First-principles data

Crystal & Space group & Case & Functional & Result \\
\hline
Al1 Cu1 Ta2 & P4/mmm & - & DFT (PBE) & N(E) within ~0.2 eV of EF 0.764 states/eV per atom; average vF 3.490 10⁵ m/s \\
ScAg2 & I4/mmm & - & DFT (PBE) & N(E) within ~0.2 eV of EF 0.413 states/eV per atom; average vF 5.100 10⁵ m/s \\
Cu2 Ir1 Ta1 & P4/mmm & - & DFT (PBE) & N(E) within ~0.2 eV of EF 0.946 states/eV per atom; average vF 3.477 10⁵ m/s \\
A15 Nb3Ga & Pm-3n & on the lattice of Nb3Sb & revPBE & N(E) within ~0.2 eV of EF 1.659 states/eV per atom \\